Calculated properties

ilmenite SnTiO3, (0001) facet by r²SCAN -> ionisation energy 5.11 eV
molybdenum(V) sulfide [P1, triclinic] by r²SCAN -> crystal density 3.98 g/cc, energy above the lowest-energy combination of other phases 4 meV/atom, cohesive energy of the solid 4.55 eV per atom
Mn3CuAl2Ge2 [P-4m2] by r²SCAN -> crystal density 6.48 g/cc, energy above the lowest-energy combination of other phases 78 meV/atom, cohesive energy of the solid 3.71 eV per atom, DOS(E_F) 0.28 per eV per atom
Fe2Bi2Sr3BaO12 [P1, triclinic] by r2SCAN+U -> E_f -2.17 eV per atom
TiCrSrO6 [P-1, triclinic] by r²SCAN -> V/N 13.2 Å3/atom
Co13Mo16Si19 [Amm2, orthorhombic], (100) facet, spin polarisation off by r²SCAN -> surface energy γ 1.96 J m⁻²
MnMgCsSb2 [P42/mmc, tetragonal] by r²SCAN -> largest site-resolved magnetic moment 4.22 Bohr magnetons, volume magnetization μ_0M 0.28 T, magnitude of the spin polarisation P at the Fermi energy 100 %, energy change from FM to the most stable non-FM ordering 35 meV per magnetic atom
Ti11S2 [C2/m, monoclinic] by r²SCAN -> largest site-resolved magnetic moment 1.06 Bohr magnetons, volume magnetization μ_0M 0.00 T, magnitude of the spin polarisation P at the Fermi energy 0.00 %, energy change from FM to the most stable non-FM ordering -56 meV per magnetic atom